Hf on Si's site near the interface of monoclinic HfO2(001) on amorphous SiO2, 1.6 Å into the amorphous SiO2 from interface 2, at a site bonded to 4 O / DFT-HSE06 (remark: one site in one model; includes a wider rearrangement of the stack; this method missed its lab check; includes rebonding) / optical level for charge -1 to 0, above the valence-band maximum of monoclinic HfO2: 4.19 eV / Franck-Condon shift in the final state of the -1 → 0 charge transition: 1.47 eV / ΔQ = (Σ mi ΔR_i²)^½ between charge states 0 and -1: 13.9 amu^½ Å